Simulation summary

compound  case  method  d(H–F) at the TS (bond formed) [Å]  d(W–H) at the TS (bond formed) [Å]  R(H-H) in the transition-state geometry, bond broken [Å]  transition-state interatomic distance of the W–F bond broken in the reaction [Å]  lower bound on the size of the imaginary frequency along the reaction coordinate at the TS [cm-1]
α-cristobalite SiO₂(101) surface with a single-silanol density of 4.9 nm⁻²  reaction O-WF5* + H2 → O-WHF4* + HF (co-reactant's ligand exchange; following O-H* + WF6 → O-WF5* + HF; the grafted W is bonded to one O of the surface), 1.63 nm² cell  r2SCAN+rVV10  1.11  1.85  1.04  2.29  419